[PBEsol ΔSCF on r2SCAN+rVV10 geometries] bare cubic TaN(100), distorted, Cl atom (bonded to Ti, and to Ta of the surface; one of 4 alike) of intact adsorbed TiCl4, coverage 0.65 per nm² (remark: not checked against measurements; the thin slab distorts; the surface is metastable, as it has a lower form; the slab is probably too thin, so it may be 0.4 eV off): Cl 2p3/2 BE shift (after adding the work function of the surface without adsorbates, reference: Cl attached to Ti in TiCl4 vapor) = -3.13 eV
[PBEsol ΔSCF on r2SCAN+rVV10 geometries] adsorbate-free Rh (111) facet, Cl atom (bonded to 3 Rh of the surface; one of 2 alike) of reacted WOCl4 (split into Cl2OW (on Rh) and 2 × Cl (on Rh)), coverage 1.01 × 10¹⁴ cm⁻² (remark: not checked against measurements; other products may be lower): Cl 2p3/2 BE shift (after adding the work function of the surface without adsorbates, reference: Cl attached to W in WOCl4 vapor) = -2.02 eV